[DFT (r2SCAN)] amorphous InGaZnO4 of low density (5.24 g/cm³), In atom (bonded to 5 O; 3.29 Å from the defect) at an O vacancy (charge +2; the missing O was bonded to 1 In, 1 Ga and 1 Zn; nearest metals In at 2.2 Å, Zn at 2.7 Å, Ga at 2.8 Å, Zn at 3.0 Å and Zn at 3.2 Å) (remark: not checked against measurements; a learned potential made the glass; without the cell's charged background, about 0.2 eV higher per unit of positive charge; with the core hole its sign may differ): ΔEB(In 1s, initial state) with respect to the pristine-film In average = 0.35 eV, initial-state indium 1s core-electron binding energy minus that of the same atom without the defect = 0.16 eV